1. defect complex V_O + 2 F near the heterointerface of an amorphous Al2O3 film on amorphous InGaZnO4, 0.7 Å into the a-InGaZnO4 from interface 2: HISS (remark: one site in one model; not checked against measurements) total detachment energy of 2 F to free atoms at unchanged charge state +1 10.30 eV, total detachment energy of 2 F to free atoms at unchanged charge state 0 10.93 eV
2. O vacancy with added 2 F near the interface of amorphous SiO2 on amorphous InGaZnO4 (model 2), 0.5 Å into the a-SiO2 from interface 2: r2SCAN (remark: one site in one model; includes a wider rearrangement of the stack; not checked against measurements) total detachment energy of 2 F to free atoms at unchanged charge state 0 10.67 eV, energy required to remove 2 F as free atoms, with EF at the VBM of amorphous InGaZnO4 7.14 eV, binding energy of 2 F relative to free atoms (positive = bound), with the Fermi level at midgap of amorphous InGaZnO4 8.65 eV, passivation energy gain relative to 2 free F atoms (positive = bound), for the Fermi level at EC in a-InGaZnO4 10.16 eV